indium gallium oxide (amorphous, 1 In per 5 Ga), O atom (bonded to 2 In and 2 Ga; 3.39 Å from the defect) at an O vacancy holding one H (charge -1; as H on metal; the missing O was bonded to 1 In and 2 Ga; nearest metals Ga at 1.7 Å, In at 1.8 Å, Ga at 2.2 Å, Ga at 3.2 Å and Ga at 3.3 Å) / HSE06 on r2SCAN geometries (remark: such values missed their lab check; a learned potential made the glass; metals trap two of the electrons, and in HSE06 such forms are almost never as stable as charge +1) / nuclear quadrupole coupling constant C_Q of ¹⁷O: 2.40 MHz
amorphous Ga$_2$O$_3$ (a-Ga$_2$O$_3$), O atom (bonded to 3 Ga; 3.27 Å from the defect) at an O vacancy holding one H (charge +1; as H on metal; the missing O was bonded to 3 Ga; nearest metals Ga at 1.8 Å, Ga at 2.1 Å, Ga at 2.4 Å, Ga at 3.2 Å and Ga at 3.5 Å) / LAK on r2SCAN geometries (remark: such values missed their lab check; a learned potential made the glass) / nuclear quadrupole coupling constant C_Q of ¹⁷O: 6.02 MHz
indium zinc oxide (amorphous, 5 In per 1 Zn), O atom (bonded to 3 In and 1 Zn; 2.40 Å from the defect) at interstitial H (charge -1; as H on metal; nearest metals In at 1.9 Å, In at 1.9 Å, In at 2.3 Å, In at 3.0 Å and Zn at 3.6 Å) / DFT-r2SCAN (remark: such values missed their lab check; a learned potential made the glass; usually not the lowest form at this charge) / nuclear quadrupole coupling constant C_Q of ¹⁷O: -2.25 MHz / quadrupole asymmetry parameter η: 0.88
indium zinc oxide (amorphous, 2 In per 1 Zn), O atom (bonded to 3 In and 1 Zn; 3.63 Å from the defect) at an O vacancy (charge +2; the missing O was bonded to 4 In; nearest metals In at 2.4 Å, In at 2.4 Å, In at 2.7 Å, In at 2.9 Å and Zn at 3.6 Å) / HSE06 on r2SCAN geometries (remark: such values missed their lab check; a learned potential made the glass) / nuclear quadrupole coupling constant C_Q of ¹⁷O: -1.93 MHz
amorphous multicomponent oxide with In, Ga and Zn cations in a mole ratio of 3:1:1, O atom (bonded to 3 In at 2.01 to 2.15 Å), defect-free, quenched sample 5 / r2SCAN with semicore states (remark: such values missed their lab check; a learned potential made the glass) / nuclear quadrupole coupling constant C_Q of ¹⁷O: 4.61 MHz
gallium zinc oxide (amorphous, 1 Ga per 1 Zn), O atom (bonded to 3 Ga; to 2 Ga without the defect; 2.60 Å from the defect) at interstitial H (charge -1; as H on metal; nearest metals Ga at 1.5 Å, Zn at 2.1 Å, Ga at 2.7 Å, Zn at 2.9 Å and Ga at 3.1 Å) / LAK on r2SCAN geometries (remark: such values missed their lab check; a learned potential made the glass; usually not the lowest form at this charge; includes a lasting rearrangement of the glass; the sign means little, as η is near 1) / nuclear quadrupole coupling constant C_Q of ¹⁷O: -3.23 MHz
gallium zinc oxide (amorphous, 2 Ga per 1 Zn), O atom (bonded to 1 Ga and 2 Zn at 1.85 to 1.94 Å), defect-free, quenched sample 8 / LAK on r2SCAN geometries (remark: such values missed their lab check; a learned potential made the glass) / nuclear quadrupole coupling constant C_Q of ¹⁷O: 4.66 MHz
indium gallium oxide (amorphous, 1 In per 2 Ga), O atom (bonded to 3 Ga; 2.47 Å from the defect) at an O vacancy holding two H (charge +2; as one H on metal and a hydroxyl; the missing O was bonded to 2 Ga; nearest metals Ga at 1.8 Å, Ga at 2.0 Å, Ga at 2.7 Å, In at 3.3 Å and In at 3.5 Å) / DFT-r2SCAN (remark: such values missed their lab check; a learned potential made the glass) / nuclear quadrupole coupling constant C_Q of ¹⁷O: 4.19 MHz / quadrupole asymmetry parameter η: 0.63
indium zinc oxide (amorphous, 1 In per 2 Zn), O atom (bonded to 1 In and 3 Zn; 3.03 Å from the defect) at two interstitial H from a split H2 (charge 0; as one H on metal and a hydroxyl; the metals nearest to either H are Zn at 1.6 Å, Zn at 2.4 Å, Zn at 2.4 Å, Zn at 2.5 Å and In at 2.6 Å) / LAK on r2SCAN geometries (remark: such values missed their lab check; a learned potential made the glass) / nuclear quadrupole coupling constant C_Q of ¹⁷O: -1.11 MHz
amorphous multicomponent oxide with In, Ga and Zn cations in a mole ratio of 1:4:1, O atom (bonded to 3 Ga and 1 Zn; 2.77 Å from the defect) at an O vacancy with one H 2.0 Å away (charge -1; as H on metal; the missing O was bonded to 1 In and 2 Ga; the metals nearest to the vacant site are Ga at 1.5 Å, In at 1.6 Å, Ga at 2.3 Å, Ga at 3.3 Å and Zn at 3.6 Å) / HSE06 on r2SCAN geometries (remark: such values missed their lab check; a learned potential made the glass; metals trap two of the electrons, and in HSE06 such forms are almost never as stable as charge +1) / nuclear quadrupole coupling constant C_Q of ¹⁷O: -3.46 MHz
indium gallium oxide (amorphous, 2 In per 1 Ga), O atom (bonded to 2 In and 1 Ga; 3.02 Å from the defect) at an O vacancy (charge 0; the missing O was bonded to 2 In and 1 Ga; nearest metals In at 1.7 Å, Ga at 1.9 Å, In at 2.4 Å, In at 3.4 Å and In at 3.4 Å) / LAK on r2SCAN geometries (remark: such values missed their lab check; a learned potential made the glass; it may ionize in a larger cell) / nuclear quadrupole coupling constant C_Q of ¹⁷O: 4.07 MHz
amorphous In-Ga-Zn oxide (In:Ga:Zn = 5:1:6), O atom (bonded to 2 In and 2 Zn at 1.98 to 2.52 Å), defect-free, quenched sample 7 / r2SCAN with semicore states (remark: such values missed their lab check; a learned potential made the glass) / nuclear quadrupole coupling constant C_Q of ¹⁷O: 3.24 MHz
amorphous Ga-Zn oxide (Ga:Zn = 5:1), O atom (bonded to 3 Ga; to 2 Ga and 1 Zn without the defect; 2.50 Å from the defect) at interstitial H (charge -1; as H on metal; nearest metals Zn at 1.7 Å, Ga at 1.7 Å, Ga at 2.6 Å, Ga at 2.6 Å and Ga at 3.3 Å) / HSE06 on r2SCAN geometries (remark: such values missed their lab check; a learned potential made the glass; usually not the lowest form at this charge; the sign means little, as η is near 1) / nuclear quadrupole coupling constant C_Q of ¹⁷O: -3.72 MHz
amorphous multicomponent oxide with In, Ga and Zn cations in a mole ratio of 4:1:1, O atom (bonded to 4 In; 2.68 Å from the defect) at interstitial H (charge -1; as H on metal; nearest metals In at 1.9 Å, In at 2.0 Å, In at 2.7 Å, In at 2.9 Å and In at 3.5 Å) / LAK on r2SCAN geometries (remark: such values missed their lab check; a learned potential made the glass; usually not the lowest form at this charge) / nuclear quadrupole coupling constant C_Q of ¹⁷O: -2.60 MHz
amorphous multicomponent oxide with In, Ga and Zn cations in a mole ratio of 1:2:1, O atom (bonded to 2 Ga and 2 Zn at 1.84 to 2.09 Å), defect-free, quenched sample 5 / r2SCAN with semicore states (remark: such values missed their lab check; a learned potential made the glass) / nuclear quadrupole coupling constant C_Q of ¹⁷O: -2.63 MHz
a-InGaZnO$_4$ (low density, 5.24 g/cc), O atom (bonded to 2 In and 1 Zn; 3.61 Å from the defect) at an O vacancy with one H 2.8 Å away (charge -1; as H on metal; the missing O was bonded to 2 Ga and 2 Zn; the metals nearest to the vacant site are Ga at 1.5 Å, Ga at 1.6 Å, Zn at 2.5 Å, Zn at 2.8 Å and Ga at 3.6 Å) / LAK on r2SCAN geometries (remark: such values missed their lab check; a learned potential made the glass; metals trap two of the electrons, and in HSE06 such forms are almost never as stable as charge +1) / nuclear quadrupole coupling constant C_Q of ¹⁷O: 2.78 MHz
amorphous Ga-Zn oxide (Ga:Zn = 1:2), O atom (bonded to 1 Ga and 3 Zn; 3.15 Å from the defect) at an O vacancy holding one H (charge -1; as H on metal; the missing O was bonded to 1 Ga and 2 Zn; nearest metals Zn at 1.3 Å, Zn at 2.0 Å, Ga at 2.7 Å, Ga at 3.2 Å and Ga at 3.4 Å) / DFT-r2SCAN (remark: such values missed their lab check; a learned potential made the glass; metals trap two of the electrons, and in HSE06 such forms are almost never as stable as charge +1) / nuclear quadrupole coupling constant C_Q of ¹⁷O: -3.85 MHz / quadrupole asymmetry parameter η: 0.55
amorphous multicomponent oxide with In, Ga and Zn cations in a mole ratio of 2:1:2, O atom (bonded to 1 Ga and 2 Zn at 1.80 to 1.98 Å), defect-free, quenched sample 6 / LAK on r2SCAN geometries (remark: such values missed their lab check; a learned potential made the glass) / nuclear quadrupole coupling constant C_Q of ¹⁷O: 4.79 MHz
amorphous multicomponent oxide with In, Ga and Zn cations in a mole ratio of 3:2:1, O atom (bonded to 2 Ga and 2 Zn; 3.21 Å from the defect) at an O vacancy (charge 0; the missing O was bonded to 3 In and 1 Zn; nearest metals In at 1.9 Å, Zn at 1.9 Å, In at 2.1 Å, In at 3.2 Å and Zn at 3.5 Å) / LAK on r2SCAN geometries (remark: such values missed their lab check; a learned potential made the glass; it may ionize in a larger cell) / nuclear quadrupole coupling constant C_Q of ¹⁷O: 2.89 MHz
amorphous multicomponent oxide with In, Ga and Zn cations in a mole ratio of 5:1:3, O atom (bonded to 4 In; 3.38 Å from the defect) at an O vacancy (charge +2; the missing O was bonded to 2 In and 1 Ga; nearest metals In at 1.4 Å, In at 2.5 Å, Zn at 2.9 Å, Ga at 3.0 Å and Zn at 3.3 Å) / LAK on r2SCAN geometries (remark: such values missed their lab check; a learned potential made the glass; includes a lasting rearrangement of the glass; the sign means little, as η is near 1) / nuclear quadrupole coupling constant C_Q of ¹⁷O: -0.89 MHz
amorphous multicomponent oxide with In, Ga and Zn cations in a mole ratio of 1:3:6, O atom (bonded to 1 Ga and 2 Zn at 1.79 to 1.94 Å), defect-free, quenched sample 6 / LAK on r2SCAN geometries (remark: such values missed their lab check; a learned potential made the glass) / nuclear quadrupole coupling constant C_Q of ¹⁷O: -3.92 MHz
amorphous multicomponent oxide with In, Ga and Zn cations in a mole ratio of 1:1:4, O atom (bonded to 2 Ga and 1 Zn; 3.97 Å from the defect) at an O vacancy (charge 0; the missing O was bonded to 3 Zn; nearest metals Zn at 1.6 Å, Zn at 1.7 Å, Zn at 2.1 Å, Zn at 3.0 Å and Zn at 3.0 Å) / HSE06 on r2SCAN geometries (remark: such values missed their lab check; a learned potential made the glass) / nuclear quadrupole coupling constant C_Q of ¹⁷O: 4.54 MHz
amorphous multicomponent oxide with In, Ga and Zn cations in a mole ratio of 2:1:1, O atom (bonded to 1 In, 1 Ga and 1 Zn; to 1 In, 2 Ga and 1 Zn without the defect; 2.37 Å from the defect) at an O vacancy (charge 0; the missing O was bonded to 1 In and 2 Ga; nearest metals Ga at 1.1 Å, Ga at 1.7 Å, In at 2.6 Å, In at 3.0 Å and Zn at 3.3 Å) / LAK on r2SCAN geometries (remark: such values missed their lab check; a learned potential made the glass) / nuclear quadrupole coupling constant C_Q of ¹⁷O: 2.80 MHz
amorphous In$_2$O$_3$ (a-In$_2$O$_3$), O atom (bonded to 4 In at 2.20 to 2.34 Å), defect-free, quenched sample 6 / LAK on r2SCAN geometries (remark: such values missed their lab check; a learned potential made the glass) / nuclear quadrupole coupling constant C_Q of ¹⁷O: -0.93 MHz